monoclinic InGeS3 (space group C2/m, no. 12), -1% (001) biaxial strain | HSE06+D3(BJ) | calculated smallest direct gap: 1.931 eV
CdInSbSe (space group R3m) | HSE | calculated smallest direct gap: 0.409 eV